Simulation summary

Cs2Al2BiAsH2 (space group P3m1), superlattice with 1/1 periodicity by DFT (LDA) -> Hill-averaged shear modulus G_H 19.60 GPa, Young's modulus E in the Hill approximation 49.16 GPa, elastic constant C11 74.32 GPa, elastic constant C12 22.98 GPa, elastic constant C13 18.65 GPa, elastic constant C33 42.56 GPa
VNi3 (space group Pmmn) by PET-OMat-S (machine-learned potential) -> Hill-averaged shear modulus G_H 89.01 GPa, Young's modulus E in the Hill approximation 233.1 GPa, ω_max(Γ) of the simulation cell 285.4 cm-1, Poisson's ratio ν_H in the Hill approximation 0.309, longitudinal wave velocity of the polycrystalline aggregate 6.180 km s⁻¹, shear sound speed (polycrystalline) 3.246 km s⁻¹
Ca2CdZnS4 (space group Pmm2) by PET-MAD-S 1.6+D3(BJ) (machine-learned potential) -> Hill-averaged shear modulus G_H 9.61 GPa, Young's modulus E in the Hill approximation 27.21 GPa, ω_max(Γ) of the simulation cell 323.0 cm-1, Poisson's ratio ν_H in the Hill approximation 0.416, longitudinal wave velocity of the polycrystalline aggregate 4.650 km s⁻¹, shear sound speed (polycrystalline) 1.766 km s⁻¹
Ti2Cu5Ni5 (space group Pmma), 2 + 2 superlattice by MACE-MPA-0 (machine-learned potential) -> Hill-averaged shear modulus G_H 67.77 GPa, Young's modulus E in the Hill approximation 178.4 GPa, Poisson's ratio ν_H in the Hill approximation 0.316, longitudinal wave velocity of the polycrystalline aggregate 5.596 km s⁻¹, shear sound speed (polycrystalline) 2.900 km s⁻¹, θ_D from elastic constants 420.5 K
ReSSe (space group F-43m) by PET-MAD-S 1.6 (machine-learned potential) -> Hill-averaged shear modulus G_H 52.69 GPa, Young's modulus E in the Hill approximation 133.6 GPa, elastic constant C11 151.3 GPa, elastic constant C12 67.91 GPa, elastic constant C44 61.62 GPa, ω_max(Γ) of the simulation cell 433.5 cm-1
LaAuInGa2 (space group Imm2) by PET-MAD-S 1.6 (machine-learned potential) -> Hill-averaged shear modulus G_H 30.92 GPa, Young's modulus E in the Hill approximation 82.62 GPa, ω_max(Γ) of the simulation cell 218.6 cm-1, Poisson's ratio ν_H in the Hill approximation 0.336, longitudinal wave velocity of the polycrystalline aggregate 3.745 km s⁻¹, shear sound speed (polycrystalline) 1.862 km s⁻¹
ZrRu2SiGe (space group Pmmn), superlattice with 2/2 periodicity by PET-OMAD-S (machine-learned potential) -> Hill-averaged shear modulus G_H 60.57 GPa, Young's modulus E in the Hill approximation 162.9 GPa, Poisson's ratio ν_H in the Hill approximation 0.344, longitudinal wave velocity of the polycrystalline aggregate 5.552 km s⁻¹, shear sound speed (polycrystalline) 2.704 km s⁻¹, θ_D from elastic constants 360.4 K
Ta2MoWN2 (space group P21/m), 2 + 2 superlattice by PET-OMat-S (machine-learned potential) -> Hill-averaged shear modulus G_H 158.6 GPa, Young's modulus E in the Hill approximation 406.3 GPa, Poisson's ratio ν_H in the Hill approximation 0.281, longitudinal wave velocity of the polycrystalline aggregate 5.947 km s⁻¹, shear sound speed (polycrystalline) 3.284 km s⁻¹, θ_D from elastic constants 468.2 K
Rh6IrPt (space group P4/nmm), superlattice with 2/2 periodicity by PET-MAD-S 1.6 (machine-learned potential) -> Hill-averaged shear modulus G_H 145.4 GPa, Young's modulus E in the Hill approximation 366.8 GPa, Poisson's ratio ν_H in the Hill approximation 0.261, longitudinal wave velocity of the polycrystalline aggregate 5.495 km s⁻¹, shear sound speed (polycrystalline) 3.123 km s⁻¹, θ_D from elastic constants 429.0 K
Ir2NiPtCu6 (space group Pm) by PET-OMat-S (machine-learned potential) -> Hill-averaged shear modulus G_H 76.16 GPa, Young's modulus E in the Hill approximation 201.6 GPa, ω_max(Γ) of the simulation cell 247.9 cm-1, Poisson's ratio ν_H in the Hill approximation 0.324, longitudinal wave velocity of the polycrystalline aggregate 4.710 km s⁻¹, shear sound speed (polycrystalline) 2.405 km s⁻¹
BiNbO4 (space group P2/c) by MACE-MPA-0 (machine-learned potential) -> Hill-averaged shear modulus G_H 48.06 GPa, Young's modulus E in the Hill approximation 126.6 GPa, ω_max(Γ) of the simulation cell 715.9 cm-1, Poisson's ratio ν_H in the Hill approximation 0.317, longitudinal wave velocity of the polycrystalline aggregate 4.916 km s⁻¹, shear sound speed (polycrystalline) 2.543 km s⁻¹
BaSrFeRuO6 (space group F-43m), superlattice with 1/1 periodicity by PET-OMat-S (machine-learned potential) (remark: not the ground state) -> Hill-averaged shear modulus G_H 80.45 GPa, Young's modulus E in the Hill approximation 204.2 GPa, ω_max(Γ) of the simulation cell 698.9 cm-1, Poisson's ratio ν_H in the Hill approximation 0.269, longitudinal wave velocity of the polycrystalline aggregate 6.422 km s⁻¹, shear sound speed (polycrystalline) 3.610 km s⁻¹
YLuCr2O8 (space group Pmma), 2 + 2 superlattice by SevenNet-l3i5 (machine-learned potential) -> Hill-averaged shear modulus G_H 43.03 GPa, Young's modulus E in the Hill approximation 116.4 GPa, Poisson's ratio ν_H in the Hill approximation 0.352, longitudinal wave velocity of the polycrystalline aggregate 6.054 km s⁻¹, shear sound speed (polycrystalline) 2.891 km s⁻¹, θ_D from elastic constants 408.3 K
FeCoPt2Ni2 (space group P-6m2), superlattice with 1/1 periodicity by EAM (force field) -> Hill-averaged shear modulus G_H 63.17 GPa, Young's modulus E in the Hill approximation 173.4 GPa, elastic constant C11 358.5 GPa, elastic constant C12 194.8 GPa, elastic constant C13 140.3 GPa, elastic constant C33 376.7 GPa
Rh8CuNi (space group P4/nmm), superlattice with 2/2 periodicity by MACE-MPA-0 (machine-learned potential) -> Hill-averaged shear modulus G_H 114.7 GPa, Young's modulus E in the Hill approximation 296.8 GPa, Poisson's ratio ν_H in the Hill approximation 0.294, longitudinal wave velocity of the polycrystalline aggregate 5.853 km s⁻¹, shear sound speed (polycrystalline) 3.162 km s⁻¹, θ_D from elastic constants 439.2 K
Sc2HfTl (space group P4/mmm) by PET-OMat-S (machine-learned potential) -> Hill-averaged shear modulus G_H 40.01 GPa, Young's modulus E in the Hill approximation 99.78 GPa, elastic constant C11 124.3 GPa, elastic constant C12 29.05 GPa, elastic constant C13 47.89 GPa, elastic constant C33 94.04 GPa
SrCuGaN (space group P4/nmm) by PET-MAD-S 1.6 (machine-learned potential) -> Hill-averaged shear modulus G_H 33.79 GPa, Young's modulus E in the Hill approximation 89.08 GPa, elastic constant C11 121.1 GPa, elastic constant C12 49.44 GPa, elastic constant C13 66.02 GPa, elastic constant C33 135.1 GPa
Ti2MoCu (space group P4/mmm) by PET-OMat-S (machine-learned potential) -> Hill-averaged shear modulus G_H 36.95 GPa, Young's modulus E in the Hill approximation 101.8 GPa, elastic constant C11 209.3 GPa, elastic constant C12 128.3 GPa, elastic constant C13 92.62 GPa, elastic constant C33 206.4 GPa
Y2MoO2 (space group I4/mmm) by DFT (r2SCAN) -> Hill-averaged shear modulus G_H 40.74 GPa, Young's modulus E in the Hill approximation 104.9 GPa, elastic constant C11 149.2 GPa, elastic constant C12 82.13 GPa, elastic constant C13 48.45 GPa, elastic constant C33 106.7 GPa
PtPdNiAl (space group Pmmm) by PET-OMat-S (machine-learned potential) -> Hill-averaged shear modulus G_H 71.96 GPa, Young's modulus E in the Hill approximation 191.2 GPa, ω_max(Γ) of the simulation cell 266.7 cm-1, Poisson's ratio ν_H in the Hill approximation 0.329, longitudinal wave velocity of the polycrystalline aggregate 4.907 km s⁻¹, shear sound speed (polycrystalline) 2.479 km s⁻¹
NbIrSi (space group F-43m) by DFT (LDA) -> Hill-averaged shear modulus G_H 90.57 GPa, Young's modulus E in the Hill approximation 239.7 GPa, elastic constant C11 317.5 GPa, elastic constant C12 181.0 GPa, elastic constant C44 109.5 GPa, ω_max(Γ) of the simulation cell 291.4 cm-1
In2SeS (space group P4/mmm), superlattice with 1/1 periodicity by MACE-MPA-0 (machine-learned potential) -> Hill-averaged shear modulus G_H 16.15 GPa, Young's modulus E in the Hill approximation 40.61 GPa, Poisson's ratio ν_H in the Hill approximation 0.257, longitudinal wave velocity of the polycrystalline aggregate 2.930 km s⁻¹, shear sound speed (polycrystalline) 1.675 km s⁻¹, θ_D from elastic constants 190.6 K
HfTiV6 (space group P2_1/m), superlattice with 2/2 periodicity by PET-MAD-S 1.6 (machine-learned potential) -> Hill-averaged shear modulus G_H 24.39 GPa, Young's modulus E in the Hill approximation 68.32 GPa, Poisson's ratio ν_H in the Hill approximation 0.400, longitudinal wave velocity of the polycrystalline aggregate 4.474 km s⁻¹, shear sound speed (polycrystalline) 1.823 km s⁻¹, θ_D from elastic constants 248.9 K
Ba2La2Cu2Se3S3 (space group Pm), superlattice with 1/1 periodicity by PET-MAD-S 1.6 (machine-learned potential) -> Hill-averaged shear modulus G_H 24.15 GPa, Young's modulus E in the Hill approximation 61.62 GPa, ω_max(Γ) of the simulation cell 276.4 cm-1, Poisson's ratio ν_H in the Hill approximation 0.276, longitudinal wave velocity of the polycrystalline aggregate 3.941 km s⁻¹, shear sound speed (polycrystalline) 2.193 km s⁻¹